Computed values

Compound, Case, Functional, Remark, Result
interstitial O in non-crystalline In-Ga oxide of metal ratio In:Ga = 1:5, "where, in charge state 0, a peroxide bond joins an O lying 2.00 and 2.02 Å from two Ga atoms to an O lying 1.86 Å from Ga and 2.52 Å from In", HSE06, "a learned potential made the glass; not checked against measurements, and a related check on crystals missed; a single hole may be bound too weakly; one site in one model", trap depth E_c − E_t (0/-1) 0.71 eV; trap depth E_c − E_t (-1/-2) 1.73 eV; trap level E_t − E_v (0/-1) 2.50 eV; trap level E_t − E_v (-1/-2) 1.49 eV
a-In–Ga–Zn–O with cation ratio In:Ga:Zn = 1:3:6, "Ga atom (bonded to 4 O; 3.90 Å from the defect) at interstitial H (charge +1; as a hydroxyl; nearest metals Ga at 2.4 Å, Zn at 2.6 Å, Zn at 2.7 Å, Zn at 2.8 Å and Ga at 3.2 Å)", r2SCAN, "such values missed their lab check; a learned potential made the glass; the sign means little, as η is near 1", ⁷¹Ga quadrupolar coupling constant C_Q 9.1 MHz; quadrupole asymmetry parameter η 0.91